First-principles data

1. free-standing (111) slab of monoclinic (P21/c) Hf0.5Zr0.5O2 with 5 cation layers, Hf and Zr in alternate planes, with 1 × (3 O replaced by 2 N) on each face per 49 Å² cell: r²SCAN+rVV10 (remark: not checked against measurements) surface energy (mean of both faces, relative to the crystal and free NH3 and H2O at 0 K) 3.39 J/m2, energy relative to the bulk monoclinic (P21/c) phase and free NH3 and H2O at 0 K 1036.7 meV per cation, energy change from the bare film (per 3 O replaced by 2 N, taking up NH3 and giving off H2O, negative if favorable) 5.342 eV, magnitude of the difference between its faces' vacuum levels 0.08 eV, change in ionisation energy from the bare film (from the bulk band edge, mean of both faces) -0.72 eV
2. freestanding (001)-oriented HfO2 thin film 8 cation layers thick, cut from the ferroelectric orthorhombic Pca2_1 phase, polar axis c, with 1 × (OH⁻ added on the positive face and H⁺ added on the negative face) per 26 Å² cell: HSE06 on r²SCAN+rVV10 geometries (remark: not checked against measurements) surface energy (mean of both faces, relative to the crystal and free H2O at 0 K) 1.28 J/m2, energy relative to the bulk monoclinic (P21/c) phase and free H2O at 0 K 334.9 meV per cation, energy of the crystal that it was cut from relative to the bulk monoclinic (P21/c) phase 72.4 meV per cation
3. free-standing (100) slab of monoclinic (P21/c) ZrO2 with 6 cation layers, at -3% biaxial strain, bare: LDA on r²SCAN+rVV10 geometries (remark: not checked against measurements) surface energy (mean of both faces, relative to the equally strained crystal) 1.93 J/m2, energy relative to the bulk monoclinic (P21/c) phase without strain 552.0 meV per cation, energy of the equally strained crystal that it was cut from relative to the bulk monoclinic (P21/c) phase without strain 30.0 meV per cation, magnitude of the difference between its faces' vacuum levels 0.00 eV
4. CuAl [C2/m, No. 12], (100) face, outer planes as cut: Cu/Cu/Al/Al at depths of 0.0/0.2/1.0/1.3 Å, axes: 12.1 × 4.1 × 6.9 Å: r²SCAN+rVV10//rev-vdW-DF2 (remark: not checked against measurements) surface energy (at mid-range chemical potentials) 2.37 J/m2
5. (11-20)-cut slab of B4 (wurtzite, P63mc) AlN with 8 cationic layers and vacuum on both sides, bare: r²SCAN+rVV10 (remark: not checked against measurements) surface energy (mean of both faces) 2.74 J/m2, energy relative to the bulk wurtzite (P63mc) phase 571.2 meV per cation, magnitude of the difference between its faces' vacuum levels 0.01 eV
6. free-standing slab model of the anatase (I41/amd) TiO2 (112) surface containing 6 cation layers, with 1 × (O replaced by NH) on each face per 29 Å² cell: r²SCAN+rVV10 (remark: not checked against measurements) surface energy (mean of both faces, relative to the crystal and free NH3 and H2O at 0 K) 1.78 J/m2, energy change from the bare film (per O replaced by NH, taking up NH3 and giving off H2O, negative if favorable) 1.098 eV
7. ZrSi2 [Cmcm, No. 63], (130) face, outer planes as cut: Zr/Si/Si/Zr at depths of 0.0/0.1/1.0/1.1 Å, axes: 3.7 × 14.8 × 3.7 Å: RPBE//rev-vdW-DF2 (remark: not checked against measurements) surface energy (at mid-range chemical potentials) 1.62 J/m2
8. Pd2Si [P-62m, No. 189], (20-21) face, outer planes as cut: Pd/Pd2Si/Si/Pd at depths of 0.0/0.1/0.4/0.5 Å: rev-vdW-DF2 (remark: not checked against measurements) surface energy (at mid-range chemical potentials) 1.86 J/m2, surface energy (Si-poor limit) 1.82 J/m2, surface energy (Si-rich limit) 1.90 J/m2
9. VSi2 [P6222, No. 180], (10-12) face, outer planes as cut: VSi/Si/Si2/Si at depths of 0.0/0.4/0.8/1.3 Å: optB88-vdW//rev-vdW-DF2 (remark: not checked against measurements) surface energy (at mid-range chemical potentials) 2.46 J/m2
10. (11-20)-cut slab of B4 (wurtzite, P63mc) GaN with 5 cationic layers and vacuum on both sides, bare: HSE06 on r²SCAN+rVV10 geometries (remark: not checked against measurements) surface energy (mean of both faces) 1.88 J/m2, energy relative to the bulk wurtzite (P63mc) phase 670.0 meV per cation, magnitude of the difference between its faces' vacuum levels 0.00 eV
11. free-standing (-201) nanosheet of β-Ga2O3 (C2/m) containing 6 layers of cations, indexed on a 12.2 × 3.0 × 5.8 Å cell, bare: LDA on r²SCAN+rVV10 geometries (remark: not checked against measurements) surface energy (mean of both faces) 1.07 J/m2, energy relative to the bulk β (C2/m) phase 250.7 meV per cation, magnitude of the difference between its faces' vacuum levels 0.00 eV
12. Ni2Si [Pnma, No. 62], (111) face, outer planes as cut: Si/Si/Ni2/Si at depths of 0.0/0.2/0.4/0.6 Å, axes: 5.0 × 3.7 × 7.0 Å: r²SCAN+rVV10//rev-vdW-DF2 (remark: not checked against measurements) surface energy (at mid-range chemical potentials) 2.43 J/m2
13. WSi2 [I4/mmm, No. 139], (112) face, outer planes as cut: W/Si/Si/W at depths of 0.0/0.7/1.3/2.0 Å, axes: 3.2 × 3.2 × 7.9 Å: optB88-vdW//rev-vdW-DF2 (remark: not checked against measurements) surface energy (at mid-range chemical potentials) 3.21 J/m2
14. Ru [P63/mmc, No. 194], (10-12) face, unreconstructed, terrace ending in a close pair of planes, vicinal to (10-11), second lowest-energy edge termination in PBEsol, whose least coordinated atom is Ru with 7 neighbours: LDA on rescaled PBEsol geometries (remark: not checked against measurements) surface energy 3.81 J/m2
15. Mo5Si3 [I4/mcm, No. 140], (100) face, outer planes as cut: Mo2/Mo2/Si2/Mo2 at depths of 0.0/0.5/1.0/1.9 Å, axes: 9.7 × 9.7 × 4.9 Å: rev-vdW-DF2 (remark: not checked against measurements) surface energy (at mid-range chemical potentials) 3.33 J/m2, surface energy (Si-poor limit) 3.30 J/m2, surface energy (Si-rich limit) 3.37 J/m2
16. Ir [Fm-3m, No. 225], (465) face, unreconstructed, vicinal to (111): DFT-PBEsol (remark: not checked against measurements) surface energy 2.98 J/m2